Simulation summary

r²SCAN run on Au (space group Fm3̄m), point defect Ru_Au (remark: it's magnetic in only some functionals) finished: ΔV_rel, 216-site supercell = -2.6 Å^3, minimum interatomic distance between the defect atom and Au = 2.88 Å, Bader charge on the Ru point-defect atom = 0.46 e, μ_Ru of the defect atom (local, > 0 if aligned with the cell moment) = 1.83 μB
HSE06 on r2SCAN geometries run on low-density a-InGaZnO₄ model with ρ = 4.75 g·cm⁻³, H atom (of a hydroxyl; nearest O at 0.975 and 1.99 Å; its O has Zn at 2.11 Å (which has 4 O), In at 2.24 Å (5 O), Zn at 2.25 Å (4 O)) at interstitial H (charge +1; as a hydroxyl; nearest metals Zn at 2.4 Å, Zn at 2.4 Å, Ga at 2.7 Å, In at 2.9 Å and Zn at 3.4 Å) (remark: such values missed their lab check, which had only other elements; a learned potential made the glass) finished: ²H quadrupolar coupling constant (C_Q) = 0.272 MHz, quadrupole asymmetry parameter η = 0.05
CCSD(T)//PBE0-D3(BJ) run on gas-phase reaction SiF3(Me-amd) → SiF3 + Me-amd, Me-amd: N,N'-dimethylacetamidinato (remark: not checked against measurements; the program warned about an electronic state) finished: bond dissociation enthalpy (BDE) at 298 K = 475.9 kJ mol⁻¹
r2SCAN+rVV10 run on Se(SiMe3)2 adsorbed on α-cristobalite SiO2(101) with 4.9 single silanols per nm², coverage 0.61 per nm², intact finished: surface preparation energy (distortion to the adsorption geometry) = 0.17 eV, adsorbate deformation energy = 0.04 eV, interaction energy (E_int) of the distorted fragments, adsorbate and surface = -1.04 eV, change in nonlocal dispersion energy on adsorption = -0.44 eV
PBE0-D3(BJ)/SMD//B3LYP-D4 with no outer waters and a literature proton hydration energy run on the aqueous equilibrium [In(H2O)6]³⁺ ⇌ [In(OH)(H2O)5]²⁺ + H⁺ (remark: the same calculation in ωB97M-V/SMD missed its lab check; the method's mean absolute error on like measurements is 4.1 log units) finished: dissociation constant (pKa, 25 °C) = 0.1
PBE0-D3(BJ)//ωB97X-D3(BJ) run on gaseous TiF2Cl2, name: dichlorodifluorotitanium finished: IE_v = 11.98 eV
CCSD(T)//ωB97X-D3(BJ) run on electron-impact cracking of HfCl₂ gas to HfCl⁺ + Cl + 2e⁻ (remark: not checked against measurements; spin-contaminated) finished: thermochemical onset at 0 K = 12.23 eV
PBEsol on rescaled r2SCAN geometries run on Ir (space group Fm-3m), Al-O pair (Al on Ir's site and O off-centre on a vacant Ir site), 108-site supercell, 4.85 Å apart, on lattice sites 4.72 Å apart, sharing no host neighbours, O beside 3 Ir (remark: the same calculation in r2SCAN missed its lab check on indium's pairs in Cu and Ag; may include binding to the vacancy beside O) finished: pair binding energy (positive when binding is favorable) = -0.025 eV
r²SCAN run on 4H-SiC (space group P63mc), F on C's site next to N on C's site, 4H polytype, charge 0, on the C site with 4 Si at 1.89 Å and the C site with 4 Si at 1.88 to 1.90 Å (remark: such values missed their lab check; the frozen core may make Si's shifts 10 to 20% too large) finished: initial-state Si 2p core-level shift ΔEB with respect to the perfect crystal for the atom at 1.7 Å from the defect centre = 0.36 eV, initial-state Si 2p core-level shift ΔEB with respect to the perfect crystal for the atom at 2.1 Å from the defect centre = 0.36 eV, initial-state Si 2p core-level shift ΔEB with respect to the perfect crystal for the atom at 2.3 Å from the defect centre = 0.54 eV, initial-state Si 2p core-level shift ΔEB with respect to the perfect crystal for the atom at 2.6 Å from the defect centre = -0.10 eV, initial-state Si 2p core-level shift ΔEB with respect to the perfect crystal for the atom at 2.9 Å from the defect centre = 0.23 eV, initial-state Si 2p core-level binding-energy shift relative to the perfect crystal, averaged over 2 atoms 3.1 Å from the defect center = 0.11 eV
ωB97M-V//ωB97X-D3(BJ) run on gas-phase dissociation Sc(MeCp)⁻ → Sc + MeCp⁻ (remark: not checked against measurements) finished: D(0 K) = 2.37 eV
LC-ωPBE-D3(BJ)/SMD//B3LYP-D4 with no outer waters run on aqueous conversion of [Pb(H3SiO4)(H2O)3]⁺ (distorted seesaw, singlet, ligand bound by 1 O, protonated at O ×3) to [Pb(H3SiO4)(H2O)4]⁺ (square pyramidal, singlet, ligand bound by 1 O, protonated at O ×3), balanced by liquid water; ligand, in any protonation state: silicate (remark: not checked against measurements) finished: standard-state Gibbs free energy change (25 °C) = 11.5 kJ mol⁻¹
r2SCAN+rVV10 run on BCl₃ adsorbate on a clean Cu₂O(111) substrate, coverage 0.81 per nm², intact (remark: not checked against measurements; the surface is metastable, as it has a lower form) finished: adsorption energy (negative if bound) = -2.62 eV
RPBE//r2SCAN+rVV10 run on bare monoclinic ZrO2(-111), reaction Hf(NMe2)3* → Hf(NMe2)2* + NMe2* (further dissociation; following Hf(NMe2)4 → Hf(NMe2)3* + NMe2*; the grafted Hf is bonded to three O of the surface), 1.33 nm² cell (remark: not checked against measurements) finished: energy of reaction = 1.70 eV
CCSD(T)//ωB97X-D3(BJ) run on gas-phase dissociative electron attachment e⁻ + Si(iPr)F3 → Si(iPr)F2⁻ + F (remark: not checked against measurements) finished: thermochemical onset at 0 K = 5.37 eV
harmonic transition-state theory on r2SCAN+rVV10//rev-vdW-DF2 run on reaction Ir(EtCp)(cod)* → Ir(EtCp)* + cod* on Al/Ir-terminated IrAl(110), cod: 1,5-cyclooctadiene (remark: the same calculation in rev-vdW-DF2 missed its lab check on barriers; the path may rise further; only an estimate, as no saddle converged) finished: log10 of the rate constant of the forward reaction in s⁻¹ at 200 °C = 1.2, log10 of the rate constant of the forward reaction in s⁻¹ at 300 °C = 3.1, log10 of the rate constant of the forward reaction in s⁻¹ at 400 °C = 4.3, lg(k_rev/s⁻¹) at 300 °C, site-normalised, unit coverages = -15.6, log10 of the reaction probability per gas-surface collision at 300 °C = -5.0
DD-RSH-CAM run on HfZrO4 (space group P21), In on Zr's site, an ordered alloy (remark: this method missed its lab check) finished: highest stable defect charge state = 1 e, lowest stable charge state q = -1 e